Calculated properties

## cubic diamond (carbon), Fe substitutional (Fe(C)), charge -1, spin 1/2, about C3v symmetry, nucleus: C with 3 C at 1.49 Å and 1 Fe at 1.75 Å, 1.75 Å from the atom with the most spin
HSE06 results
principal ¹³C hyperfine coupling constant of smallest magnitude: -22.8 MHz
middle principal component of the carbon-13 HFC tensor (ordered by magnitude): -22.8 MHz
principal ¹³C hyperfine coupling constant of largest magnitude: 28.5 MHz
core-polarization contribution to the ¹³C isotropic hyperfine coupling constant: -19.4 MHz

## 4H-SiC in P63mc, interstitial Ru, 4H polytype, charge -1, spin 1/2, about C1 symmetry, nucleus: C with 4 Si at 1.80 to 2.02 Å and 1 Ru at 2.17 Å, 2.17 Å from the atom with the most spin
HSE06 results
principal ¹³C hyperfine coupling constant of smallest magnitude: -0.94 MHz
middle principal component of the carbon-13 HFC tensor (ordered by magnitude): -2.42 MHz
principal ¹³C hyperfine coupling constant of largest magnitude: 10.3 MHz
core-polarization contribution to the ¹³C isotropic hyperfine coupling constant: -4.12 MHz